DFT results

- trigonal FMnSe (space group P3m1, No. 156), sheet, 1L: rVV10 near-Fermi-level density of states (DOS, window half-width ≈ 0.2 eV) 0.344 states/eV per atom, spin polarization near the Fermi level 99.74 %, largest local magnetic moment (spin contribution) 3.788 μ_B
- L21 AlPd₂Ti(110) slab, 10.9 Å thick layer: DFT (PBEsol) near-Fermi-level density of states (DOS, window half-width ≈ 0.2 eV) 0.775 states/eV per atom
- orthorhombic CuIr₂Si₃Sr₂(010) slab (space group Amm2, No. 38), 6.3 Å thick layer: DFT (PBEsol) near-Fermi-level density of states (DOS, window half-width ≈ 0.2 eV) 0.596 states/eV per atom
- orthorhombic Mn₆SiV₅(010) slab (space group Cmmm, No. 65), 12.0 Å thick layer: DFT (r2SCAN) (remark: doubtful) near-Fermi-level density of states (DOS, window half-width ≈ 0.2 eV) 0.528 states/eV per atom, spin polarization near the Fermi level -1.29 %, largest local magnetic moment (spin contribution) 3.471 μ_B
- monoclinic AuCuNi₃Sn₂ (space group Cm, No. 8): N12 near-Fermi-level density of states (DOS, window half-width ≈ 0.2 eV) 0.585 states/eV per atom
- orthorhombic Al₂B₂Mn₃ (space group Cmmm, No. 65): hybrid DFT (HSE06) near-Fermi-level density of states (DOS, window half-width ≈ 0.2 eV) 0.211 states/eV per atom, spin polarization near the Fermi level -19.14 %, largest local magnetic moment (spin contribution) 3.150 μ_B
- hexagonal Cu₃Mg₂P(10-10) slab (space group P6₃/mmc, No. 194), 8.6 Å thick layer: HISS near-Fermi-level density of states (DOS, window half-width ≈ 0.2 eV) 0.091 states/eV per atom
- hexagonal Ba₅Ca(10-10) slab (space group P-62m, No. 189), 19.1 Å thick layer: DFT (PBEsol) (remark: doubtful: the cells may differ in a second way, such as a distortion that only some of them made, so their differences needn't come from the stated change) near-Fermi-level density of states (DOS, window half-width ≈ 0.2 eV) 1.666 states/eV per atom
- AlCoCu₂, (11-20) film, approximately 8 Å thick: DFT-LDA near-Fermi-level density of states (DOS, window half-width ≈ 0.2 eV) 0.755 states/eV per atom, spin polarization near the Fermi level -42.27 %, largest local magnetic moment (spin contribution) 1.299 μ_B
- trigonal Al₃Cu₃Ir₂(11-20) slab (space group P3m1, No. 156), 4.2 Å thick layer: DFT (r2SCAN) near-Fermi-level density of states (DOS, window half-width ≈ 0.2 eV) 0.489 states/eV per atom
- Y2PTe (space group P63/mmc), (11-20) surface, 4.1 Å film: DFT (PBEsol) near-Fermi-level density of states (DOS, window half-width ≈ 0.2 eV) 0.507 states/eV per atom
- tetragonal AgAuSc (space group P4/nmm, No. 129): mTASK near-Fermi-level density of states (DOS, window half-width ≈ 0.2 eV) 0.274 states/eV per atom